At the GGA-PBEsol level, BaCoAuP in P4/nmm shows a wavenumber of the lowest-lying optical phonon at the Brillouin zone centre (negative if imaginary) of 30.90 cm^-1. According to PET-OMat-S (machine-learned potential), MgRuIrSn in F-43m has a wavenumber of the lowest-lying optical phonon at the Brillouin zone centre (negative if imaginary) of 141.3 cm^-1. According to SevenNet-0 (machine-learned potential), Zr2Ti3Ge4 in P21/c has a wavenumber of the lowest-lying optical phonon at the Brillouin zone centre (negative if imaginary) of 74.28 cm^-1. At the EAM (force field) level, Co4Pt3 in I4/mmm shows a wavenumber of the lowest-lying optical phonon at the Brillouin zone centre (negative if imaginary) of 57.52 cm^-1. At the MACE-MPA-0 (machine-learned potential) level, Pt3Ni4 in Immm shows a wavenumber of the lowest-lying optical phonon at the Brillouin zone centre (negative if imaginary) of 61.32 cm^-1. At the GGA-PBEsol level, NaYSSe in R3m shows a wavenumber of the lowest-lying optical phonon at the Brillouin zone centre (negative if imaginary) of 123.8 cm^-1. At the MACE-MPA-0 (machine-learned potential) level, SnGe2Si2 in C2/m shows a wavenumber of the lowest-lying optical phonon at the Brillouin zone centre (negative if imaginary) of 60.88 cm^-1. At the GGA-PBEsol level, Ag4CuIn in P3m1 shows a wavenumber of the lowest-lying optical phonon at the Brillouin zone centre (negative if imaginary) of 42.40 cm^-1. At the GGA-PBEsol level, ScHfCo2 in P4/mmm shows a wavenumber of the lowest-lying optical phonon at the Brillouin zone centre (negative if imaginary) of 109.4 cm^-1. According to GGA-PBEsol, Ir3Cu4Al3 in P2/m has a wavenumber of the lowest-lying optical phonon at the Brillouin zone centre (negative if imaginary) of 73.14 cm^-1. According to GGA-PBEsol, Pb2SSe in Pmn21 has a wavenumber of the lowest-lying optical phonon at the Brillouin zone centre (negative if imaginary) of 20.99 cm^-1. At the PET-OMAD-S (machine-learned potential) level, In5Te2SeS2 in R-3m shows a wavenumber of the lowest-lying optical phonon at the Brillouin zone centre (negative if imaginary) of 36.65 cm^-1. At the GGA-PBEsol level, CdHg2S3 in Imm2 shows a wavenumber of the lowest-lying optical phonon at the Brillouin zone centre (negative if imaginary) of 26.80 cm^-1. According to Stillinger-Weber (force field), Hg3STe2 in Cmc21 has a wavenumber of the lowest-lying optical phonon at the Brillouin zone centre (negative if imaginary) of 41.73 cm^-1. At the MACE-MPA-0 (machine-learned potential) level, Zr3RuZn2 in P-3m1 shows a wavenumber of the lowest-lying optical phonon at the Brillouin zone centre (negative if imaginary) of 78.77 cm^-1. At the GGA-PBEsol level, Ca2Fe2Ge2N in C2/m shows a wavenumber of the lowest-lying optical phonon at the Brillouin zone centre (negative if imaginary) of 136.5 cm^-1. According to SevenNet-l3i5 (machine-learned potential), FeCo6Ni2 in Immm has a wavenumber of the lowest-lying optical phonon at the Brillouin zone centre (negative if imaginary) of 73.66 cm^-1. At the MACE-MPA-0 (machine-learned potential) level, CoPt2Pd in P4/mmm shows a wavenumber of the lowest-lying optical phonon at the Brillouin zone centre (negative if imaginary) of 78.44 cm^-1. According to GGA-PBEsol, SrRu2SiP in I4mm has a wavenumber of the lowest-lying optical phonon at the Brillouin zone centre (negative if imaginary) of 132.9 cm^-1. According to GGA-PBEsol, ZrNbGa in I4/mmm has a wavenumber of the lowest-lying optical phonon at the Brillouin zone centre (negative if imaginary) of 97.62 cm^-1. According to GGA-PBEsol, In4HgSe3 in Pmn21 has a wavenumber of the lowest-lying optical phonon at the Brillouin zone centre (negative if imaginary) of 20.62 cm^-1. According to GGA-PBEsol, LaYAg2 in Fm-3m has a wavenumber of the lowest-lying optical phonon at the Brillouin zone centre (negative if imaginary) of 60.42 cm^-1. According to GGA-PBEsol, Sc4RhCu2Ga in R-3m has a wavenumber of the lowest-lying optical phonon at the Brillouin zone centre (negative if imaginary) of 83.36 cm^-1. At the GGA-PBEsol level, Hf3Ti2C2N3 in Imm2 shows a wavenumber of the lowest-lying optical phonon at the Brillouin zone centre (negative if imaginary) of 107.1 cm^-1.